Simulation summary

| formula | space group | system | functional | remark | result |
|---|---|---|---|---|---|
| CsK3AuCl3 | Pm-3m | - | mBJ | - | calculated smallest valence-to-conduction band gap at the same k-point 4.634 eV |
| Pb2GeSSe2 | Imm2 | on the lattice of Pb2SnSSe2 | DFT-PBEsol | - | calculated E_gap 0.22 eV |
| MgCu2GeTe4 | I-42m | +3% biaxial strain in the (001) plane | DFT-PBEsol | without LO-TO splitting | highest phonon wavenumber at q = 0 (without LO–TO splitting) 239 cm⁻¹ |
| CrSbF6 | R-3 | - | DFT-PBEsol | - | polycrystalline shear modulus in the Voigt-Reuss-Hill approximation 19.25 GPa; Young's modulus E in the Hill approximation 38.26 GPa; elastic stiffness c11 34.06 GPa; elastic stiffness c12 -14.46 GPa; elastic stiffness c13 13.02 GPa; elastic stiffness c33 50.11 GPa |
| YPt2Al3 | P6/mmm | - | TPSS | - | electronic DOS in a window of about ±0.2 eV centered on the Fermi energy 0.409 states/eV per atom |
| NaCuHgSnSSe3 | P1 | - | DFT-HSE06 | - | calculated E_gap 0.88 eV |
| ordered Mg0.4Cd0.4Hg0.2Te | R3m | at 4.5 GPa | DFT (LDA) | - | average volume per atom 30.2 Å³/atom |
| WRuIr2 | I4/mmm | - | MACE-MPA-0 (machine-learned potential) | - | average volume per atom 14.7 Å³/atom |
| SbAsP6 | R3 | - | PET-OMAD-S (machine-learned potential) | without LO-TO splitting | highest phonon wavenumber at q = 0 (without LO–TO splitting) 369 cm⁻¹ |
| SrPdF6 | Fm-3m | +3% biaxial strain in the (001) plane | HSEsol | - | calculated smallest valence-to-conduction band gap at the same k-point 4.546 eV; total energy per atom referenced to zero strain 13.57 meV atom⁻¹; average in-plane stress (tensile positive) 3.359 GPa |
| RhPb2 | Fm-3m | - | DFT-r2SCAN | doubtful | electronic DOS in a window of about ±0.4 eV centered on the Fermi energy 0.530 states/eV per atom |
| YScCu2O2Se2 | P4mm | - | DFT-r2SCAN | without LO-TO splitting | highest phonon wavenumber at q = 0 (without LO–TO splitting) 543 cm⁻¹ |
| Li2ZnGeTe4 | I-4 | - | BLYP | - | harmonic mean of the directional hole effective masses 0.334 m_0 |
| MgZr3 | Pmmn | - | DFT (LDA) | doubtful: it includes the strain energy of another functional's geometry | enthalpy of formation 0.06 eV per atom |
| ordered HgS0.25Se0.25Te0.5 | R3m | - | DFT-r2SCAN | - | enthalpy of formation -0.19 eV per atom |
| orthorhombic perovskite barium metaplumbate | - | - | DFT-HSE06 | - | calculated E_gap 0.54 eV |